Simulation summary

With PBEsol ΔSCF on r2SCAN+rVV10 geometries, we obtain for an F atom (bonded to Br; accepting 2 H bonds from O; one of 3 alike) of intact adsorbed BrF3 on hydroxylated α-Al2O3(0001), with 15.3 bridging OH per nm² (coverage 0.73 per nm²) (remark: not checked against measurements; less sure, as electrons probably drifted into a level that the hole pulls down) a core-level F 1s binding-energy shift (relative to F bonded to Br in gaseous BrF3, 1.83 Å from its heavy neighbour) of -2.82 eV.